Computed values

Compound; Space group; Theory; Remark; Enthalpy of formation [eV/atom]
Fe4Co4PtNi; Amm2; PET-OMat-S (machine-learned potential); -; -0.02
monoclinic Sc2TaC2; C2/c, #15; vdW-DF-cx; doubtful: it includes the strain energy of another functional's geometry; -0.68
orthorhombic TiVO4; Imm2, #44; hybrid DFT (HSE06); doubtful: it includes the strain energy of another functional's geometry; -2.86
monoclinic La3CuO6; P2/m, #10; hybrid DFT (HSE06); -; -2.79